compound; symmetry; case; method; remark; result; measured
Nb2TiMoS8; Pm; -; PBE; -; volume 19 Å³/atom; -
GaS; R-3m; sheet, 1 layer; LDA; -; electron affinity 3.9 eV; -
stannic selenide(001) slab; Fd-3m, No. 227; 8.3 Å film; PBEsol+D3(BJ); -; ionization energy 5.5 eV; -
In2Ga2AlSb2As3; Cm, No. 8; -; TPSS; doubtful: it includes the strain energy of another functional's geometry; energy of formation -0.2 eV/atom; -
WMo2Ni2; C2/m; (100) surface, 11.9 Å film; PBE; -; "mean distance to the nearest neighbour 2.559 Å; distance between the film's outermost nuclei 10.53 Å; shortest distance between two atoms 2.523 Å"; -
zirconium(IV) silicate(100) slab; I-4m2, No. 119; 3.7 Å film; PBEsol; -; surface energy 0.7 J/m2; -
YFe2B2(100) slab; I4/mmm, No. 139; 3.6 Å film; PBE; -; "mean distance to the nearest neighbour 2.018 Å; distance between the film's outermost nuclei 2.741 Å; shortest distance between two atoms 1.718 Å"; -
HfGeN2O(010) slab; Cc, No. 9; 12.5 Å film; TPSS; -; electron affinity 2.5 eV; -
Na3Li3CdBr8; C2/m, No. 12; -; HSE03; -; calculated band gap 4.4 eV; -
NaCuSe(100) slab; P4/nmm, No. 129; 10.1 Å film; PBEsol; -; ionization energy 3.5 eV; -
PbBrCl; -; sheet; PBE; -; ionization energy 7.1 eV; -
ordered AlP0.75Sb0.25; Cm, No. 8; -; PBEsol0; -; calculated band gap 1.9 eV; -
Ca6AuMg; C2/m, No. 12; -; PBEsol; -; density of states within about 0.2 eV of the Fermi level 1.109 states/eV per atom; -
alpha-sodium aluminum dioxide(11-20) slab; -; 8.6 Å film; optB86b-vdW; doubtful: it includes the strain energy of another functional's geometry; surface energy 1.7 J/m2; -
wurtzite gallium monoarsenide(10-10) slab; -; 3.5 Å film; HSE06@PBE; -; calculated band gap 2.4 eV; bulk GaAs (phase not stated): band gap = 1.43 eV (E0 gap)
CoNi4Al5; P4/mmm; -; MEAM (force field); -; "shear modulus (Hill average) 78.26 GPa; Young's modulus (Hill average) 201.5 GPa; elastic constant C11 232.4 GPa; elastic constant C12 81.01 GPa; elastic constant C13 149.8 GPa; elastic constant C33 208.7 GPa"; -
RuPt; P-6m2, No. 187; -; PBEsol; -; energy of formation 0.1 eV/atom; -
hafnium(IV) silicate; Cmmm, No. 65; neutral O self-interstitial, 24-atom cell, from the pure elements; RPBE; doubtful: it includes the strain energy of another functional's geometry; defect formation energy 3.5 eV; -
HfGeSi4N8; Pm, No. 6; -; optB86b-vdW; doubtful: it includes the strain energy of another functional's geometry; energy of formation -1.0 eV/atom; -
CoPdPtNi; Pm, No. 6; -; rVV10; doubtful: it includes the strain energy of another functional's geometry; energy of mixing from CoPt2Ni and CoPd2Ni in the Cmmm structure -7.843 meV/atom; -
ruthenia; -; thin (100)-oriented layer, about 9 Å thick, with S for the outermost O; PBEsol; -; work function 5.4 eV; -
InGaAl4As6; C222, No. 21; -; PBEsol+D3(BJ); -; volume 23 Å³/atom; -
Li3PS2Se2; C2, No. 5; neutral Se vacancy, 32-atom cell, from the pure elements; r2SCAN; doubtful: it includes the strain energy of another functional's geometry; defect formation energy 1.4 eV; -
SiSe2; C2/c; Fe substituting for Si, 1 in 12; LDA; -; calculated gap between filled and empty levels 0.117 eV; -
CdZn2Se3(11-20) slab; P3m1, No. 156; 4.2 Å film; PBE; -; surface energy 0.2 J/m2; -
ordered Hf0.5Ti0.5O2(010) slab; P2_1/m, No. 11; 3.8 Å film; PBEsol+U; -; ionization energy 7.6 eV; -
aluminium nitride; -; thin (0001)-oriented layer, about 15 Å thick; LDA; -; ionization energy 5.5 eV; -
HfZrN(100) slab; Pmn2_1, No. 31; 4.9 Å film; PBE; doubtful: it includes the strain energy of another functional's geometry; surface energy 2.3 J/m2; -
ordered Sc0.8In0.2N(110) slab; I4/mmm, No. 139; 6.8 Å film; PBEsol; -; electron affinity 2.9 eV; -
ZrVAs2Cl2; Pm, No. 6; -; MACE-MPA-0 (machine-learned potential); doubtful: it includes the strain energy of another functional's geometry; energy of formation -0.8 eV/atom; -
RuNiSi4(101) slab; P4/mmm, No. 123; 12.7 Å film; r2SCAN+rVV10; -; calculated band gap 0.0 eV; -
AgCuAl(010) slab; Imm2, No. 44; 7.9 Å film; PBE; -; work function 3.8 eV; -